NbSiC2 (space group R3m) by MACE-MPA-0 (machine-learned potential) => arithmetic mean of the Voigt and Reuss shear moduli 67.80 GPa, Young's modulus (Voigt–Reuss–Hill average) 177.9 GPa, elastic constant C<sub>11</sub> 252.9 GPa, elastic constant C<sub>12</sub> 103.4 GPa, elastic constant C<sub>13</sub> 112.5 GPa, elastic constant C<sub>33</sub> 254.9 GPa
PtSSe (space group P3m1), uniaxial strain ε = +1% along [1-100] by PBE+D3(BJ) => a 3.701 Å, c 18.77 Å, density 9.194 g/cm³, avg. NN distance r<sub>NN</sub> 2.456 Å, shortest S–neighbor distance in the first coordination shell 2.419 Å, distance from sulfur to the furthest atom in its first coordination sphere 2.438 Å
SnSiO<sub>4</sub> (space group P2), uniaxial strain ε = -1% along [010] by DFT-r2SCAN => strain energy 0.271 meV per atom, applied uniaxial stress (σ > 0 for tension) -0.319 GPa
HfTa<sub>4</sub>C<sub>5</sub> (space group R-3m) by DFT (LDA) (remark: doubtful: it includes the strain energy of another functional's geometry) => E<sub>f</sub> -0.76 eV atom⁻¹